Calculated properties

- rhombohedral ZnO in R3m, -3% biaxial strain in the (10-10) plane, other dimensions held: HSE06 hybrid DFT computed direct band gap 2.516 eV, total energy per atom referenced to zero strain 23.79 meV atom⁻¹, avg. in-plane stress (+ = tension) -10.83 GPa [lab value: unstrained ZnO (P63mc): band gap = 3.37 eV (300 K)]
- tetragonal LaVSe₄ in I4₁/a: r2SCAN meta-GGA calculated density 5.125 g/cm³, average nearest-neighbour interatomic distance 2.419 Å, lattice constant a 6.547 Å, lattice parameter c 15.29 Å, average Se-site bond length (first coordination sphere) 2.283 Å
- Zn5Al2 in C2/c: r2SCAN meta-GGA density of states N(E) averaged over approximately EF ± 0.4 eV 0.279 states/eV per atom
- WIr4 in I4/m, on the lattice of WAu4: HSE06 hybrid DFT density of states N(E) averaged over approximately EF ± 0.2 eV 0.735 states/eV per atom
- monoclinic BaSrNb₄O₁₂ in P2/m: HSE06+BSE binding energy Eb of the lowest-energy direct exciton 0.568 eV, photon energy of the first optically allowed exciton resonance 4.037 eV, n(589 nm) with excitonic effects 2.285 [lab value: Ba0.5Sr0.5Nb2O6 (alloy, P4bm): refractive index = 2.2734 (single crystal, at 632.8 nm, along c, 298 K)]
- PdNiIn4 in P4/mmm, on the lattice of PdAuIn4: MS-PBEl density of states N(E) averaged over approximately EF ± 0.2 eV 0.479 states/eV per atom
- monoclinic BAl₃As₂P₂ in Pm: SevenNet-0 (machine-learned potential) GH 34.46 GPa, polycrystalline Young's modulus (Hill) 90.67 GPa, ν_VRH 0.316, calculated Vickers hardness (empirical relation) 5.204 GPa, polycrystalline longitudinal sound velocity 6.277 km/s, transverse sound velocity vt of the polycrystalline aggregate 3.258 km/s
- trigonal CsScMnI₆ in P312: CHGNet 0.3.0 (machine-learned potential) atomic volume 48.1 Å^3/atom
- monoclinic SrCa₅Pt₃Li₃ in Cm, at 0.5 GPa: GGA-PBEsol (remark: doubtful: the average over energy may be far from the value at the Fermi level itself, and can even change the other way) density of states N(E) averaged over approximately EF ± 0.4 eV 0.546 states/eV per atom
- tetragonal Sr₂Sc₂O₅ in P4/mmm, -3% uniaxial strain along [100], other dimensions held: GGA-PBEsol total energy per atom referenced to zero strain 7.176 meV atom⁻¹, applied uniaxial stress (σ > 0 for tension) -5.115 GPa
- orthorhombic SnSi₅ in C222: r2SCAN meta-GGA hole eff. mass (directional harmonic avg.) 0.195 m₀
- Mn2Fe3Pt3 in R3m, at 12 GPa: PBEsol+DMFT largest screened d-shell local moment in the paramagnetic phase 2.050 Bohr magnetons, largest unscreened (instantaneous) d-shell local moment 2.609 Bohr magnetons, quasiparticle mass renormalization 3.155
- rhombohedral Ni₃InSnS₂ in R3̄m: HSE06 hybrid DFT atomic volume 16.0 Å^3/atom
- rhombohedral In₃Ga₂As₂Sb₃ in R3m: SevenNet-l3i5 (machine-learned potential) atomic volume 31.4 Å^3/atom
- trigonal In₃Al₃P₅Sb in P3m1: GGA-PBEsol reflectance (589 nm) 34.74 %, 589 nm refractive index 3.833, extinction coefficient k at 589 nm 0.370, 193 nm refractive index 1.077, extinction coefficient k at 193 nm 2.512
- monoclinic NbZrN₂ in C2/m: AM05 (remark: doubtful: it includes the strain energy of another functional's geometry) formation energy -1.47 eV/atom